{"compound": "C10H18OS4", "space_group": "No. 4", "method": "r2SCAN+rVV10 shifted to the HSE06 gap", "refractive index along the a axis at 589 nm": 1.71, "n(589 nm, E ⊥ ab)": 1.76, "nb(589 nm)": 1.80}
{"compound": "Ba2(O2)F2", "space_group": "No. 12", "method": "r2SCAN shifted to the HSE06 gap", "index of refraction at 589 nm for light polarized 33° from the c-axis": 1.60, "n(589 nm) at 37° from the a axis": 1.65, "nb(589 nm)": 1.68}